silicon, C_{i}-Al_{Si}, charge 0, spin 1/2, about C2v symmetry, nucleus: Si with 1 C at 1.82 Å and 3 Si at 2.33 to 2.46 Å, 1.82 Å from the atom with the most spin, mean of 2 alike by HSE06 -> Voronoi spin population of the atom 0.011 electrons, s-orbital spin population in the atom's PAW sphere -0.004 electrons, p-projected spin magnetization within the atom's PAW sphere -0.012 electrons, atomic d spin population ρ_d (PAW sphere) 0.013 electrons